We ran DD-RSH-CAM on Pt on Mg's site in MgZn3Se4 [P-43m] (an ordered alloy) and found that its distance from the Pt atom to its nearest neighbour, Se (charge +2) is 2.42 Å, its displacement of the Pt atom from the lattice site (charge +2) is 0.02 Å, its distance from the Pt atom to its nearest neighbour, Se (charge +1) is 2.47 Å, its displacement of the Pt atom from the lattice site (charge +1) is 0.00 Å, its distance from the Pt atom to its nearest neighbour, Se (charge 0) is 2.46 Å and its displacement of the Pt atom from the lattice site (charge 0) is 0.27 Å.
We ran DD-RSH-CAM on the Pt_i defect in 3R-InSe and found that its distance from the Pt atom to its nearest neighbour, Se (charge +1) is 2.60 Å and its distance from the Pt atom to its nearest neighbour, In (charge 0) is 2.63 Å.
When the Pt_Zn defect in ordered Mg0.5Zn0.5Se [P-4m2] (an ordered alloy) is calculated with HSE06 hybrid DFT, the distance from the Pt atom to its nearest neighbour, Se (charge -2) is 2.40 Å and the displacement of the Pt atom from the lattice site (charge -2) is 1.29 Å.